First-principles data

LiPtH [P4/mmm], element: H | r2SCAN, harmonic | square root of the one-axis MSD of hydrogen atoms at 298 K calculated with the r²SCAN functional: 0.148 Å